First-principles data

With r²SCAN on HSE06 geometries, we obtain for a nearest-neighbor Oᵢ–Sn_Hf pair in monoclinic HfO₂ (charge -1, spin 1/2, about C1 symmetry, nucleus: O with 2 O at 2.04 to 2.31 Å and 3 Hf at 2.10 to 2.34 Å, part of the defect and with the most spin) (remark: this charge is never the stable one; in a test radical the isotropic part was over 25% off the all-electron value) an a_iso(¹⁷O) of -86.5 MHz and an anisotropic ¹⁷O hyperfine coupling constant b (A∥ = a + 2b) of -93.7 MHz.